First-principles data

Crystal	Symmetry	Case	observed	Method	Result
tetragonal CsGa3As2Se2	I-4m2, tetragonal	-	-	r²SCAN+rVV10	density 5.21 g/cm³; cohesive energy 3.44 eV/atom
tetragonal LiVN2	P4/nmm, tetragonal	-	-	r2SCAN	density 3.26 g/cm³; cohesive energy 4.97 eV/atom; states at Fermi level 0.008 per eV per atom
cubic Co6IrPt	Fm-3m, cubic	-	-	r2SCAN	density 12.68 g/cm³; energy above competing phases 25 meV/atom; cohesive energy 5.18 eV/atom; states at Fermi level 0.68 per eV per atom
NiTi2N2	I4/mmm	-	-	r2SCAN	density 6.07 g/cm³; energy above competing phases 59 meV/atom; cohesive energy 6.21 eV/atom; states at Fermi level 0.51 per eV per atom
Lu2Hf2O7	P1	no spin	Lu2Hf2O7 (defect-fluorite, Fm-3m): density 9.95 g/cm³	r2SCAN	density 10.02 g/cm³; cohesive energy 7.56 eV/atom
rhombohedral AgCrSe2	R3m, rhombohedral	-	-	PBE	density 6.15 g/cm³; energy above competing phases 22 meV/atom; cohesive energy 3.33 eV/atom
trigonal Tl2SeO3	P-3m1, trigonal	-	-	r2SCAN	density 7.09 g/cm³; energy above competing phases -25 meV/atom; cohesive energy 3.41 eV/atom
Cu2ZnSiTe4	Pmn21	no spin	Cu2ZnSiTe4 (stannite, I-42m): density 5.77 g/cm³ (300 K, X-ray)	r2SCAN	density 5.71 g/cm³; cohesive energy 3.10 eV/atom